crystal	symmetry	system	theory	remark	result
ThCaBr6	C2/m	-	HSE06+D3(BJ)	without LO-TO splitting	top zone-centre optical mode 229 1/cm
PbIrV	F-43m	-	mBEEF	-	CBM effective mass 0.50 m₀
ordered Si0.5Sn0.5	P-6m2	+1% biaxial strain in the (0001) plane	r²SCAN	-	perpendicular strain ε_⊥ along the (0001) normal -0.297 %
PtIr5	Cmmm	-	GGA-PBEsol	without LO-TO splitting	top zone-centre optical mode 200 1/cm
InIrS	Pmn2_1	-	PET-OMat-S (machine-learned potential)	-	formation energy from the elements -0.27 eV atom⁻¹
AlGa2NAs2	I-4m2	at 10 GPa	PET-OMat-S (machine-learned potential)	without LO-TO splitting	top zone-centre optical mode 493 1/cm
Li6NO5I	F-43m	-	vdW-DF2	-	polycrystalline Poisson's ratio ν (Hill average) 0.241; v_L (polycrystal) 5.881 km s⁻¹; polycrystalline transverse sound velocity 3.435 km s⁻¹; Debye temperature from elastic constants 503.8 K
HfTiGaC	P-3m1	-	GGA-PBEsol	-	formation energy from the elements -0.79 eV atom⁻¹
CuLaS2	R-3m	-	vdW-DF	-	calculated E_g (direct) 2.518 eV
Ru4FeMnTi2	I4/mmm	-	r²SCAN	-	wavenumber of the lowest-lying optical phonon at the Brillouin zone centre (negative if imaginary) 137.8 1/cm
NiAs-type SnCu	P63/mmc	+2% biaxial strain in the (0001) plane	PET-MAD-S 1.6 (machine-learned potential)	without LO-TO splitting	top zone-centre optical mode 235 1/cm
AlInO3	R3m	at 6 GPa	MN12-SX	-	calculated E_g (direct) 3.872 eV
Pt (platinum)	-	-	SCAN	-	mean density of states in a window of roughly ±0.2 eV centred on E_F 1.628 states/eV per atom; Fermi-surface average of v_F 4.586 10⁵ m/s
KRbLi2ZrTe4	P2	-	PET-OMAD-S (machine-learned potential)	-	V/N 33.9 Å³ per atom
Ge3C5	P1	-	HISS+SOC	-	V/N 11.4 Å³ per atom
Zn4Mg2Se4STe	P1	-	HSE	-	calculated E_g 2.71 eV
Ni6Ge2Si	P-6	-	GGA-PBEsol	-	V/N 11.3 Å³ per atom
ordered Ba0.5Sr0.25Ca0.25O	P2/m	+5.4% shear strain between [100] and [010]	MS1	-	ΔE vs. the undeformed cell 7.399 meV/atom; τ 2.367 GPa
Cd4Mg2Se3STe2	P1	-	PET-OMAD-S (machine-learned potential)	-	polycrystalline transverse sound velocity 1.658 km s⁻¹; Debye temperature from elastic constants 181.3 K
AlInBeTeSe3	P1	at 1.5 GPa	r²SCAN	-	calculated E_g 1.80 eV
ordered In0.5Al0.5Se	Pnma	-	r²SCAN	-	V/N 28.2 Å³ per atom
ordered Ga0.4Al0.6N	I4/mmm	at 8 GPa	r²SCAN	-	volume strain ε_V -2.803 %
VHf3P4	P3m1	-	TM	-	formation energy from the elements -1.18 eV atom⁻¹
Sc2O2Te	P-3m1	-	HSE	doubtful	calculated E_g (direct) 1.135 eV